Calculated properties

Ta2AuAl3(10-10) surface [P63/mmc, no. 194] by DFT-r2SCAN => E_surf 2.15 J/m²
Ti2Ge(101) surface [I4/mcm, no. 140] by DFT-r2SCAN => E_surf 1.95 J/m²
Mo2CoB2(010) surface [Immm, no. 71], spin polarisation off by DFT-r2SCAN => E_surf 3.42 J/m²
Tb3Cu4Sn4(011) surface [Immm, no. 71] by r²SCAN+rVV10 => E_surf 1.24 J/m²
CuRu3O12 [R3c], (01-12) surface by r²SCAN+U => E_surf 0.07 J/m²
Mn2CoGe(001) surface [I-4m2, no. 119] by DFT-r2SCAN => E_surf 1.62 J/m²
ZrNbP(101) surface [Pnma, no. 62] by DFT-r2SCAN => E_surf 2.10 J/m²
LuInO3(11-20) surface [P63cm, no. 185] by DFT-r2SCAN => E_surf 1.04 J/m²
CaLaAlO4(001) surface [I4mm, no. 107] by DFT-r2SCAN (remark: may be polar) => E_surf 1.26 J/m²
Cu2SnSeS2 [Cmc21], (110) surface by r²SCAN+rVV10 => E_surf 0.48 J/m²
Ta4AlC3 [P63/mmc], (10-12) surface by DFT-r2SCAN => E_surf 2.44 J/m²
Hf4NiGa(101) surface [P4/mcc, no. 124] by DFT-r2SCAN => E_surf 1.98 J/m²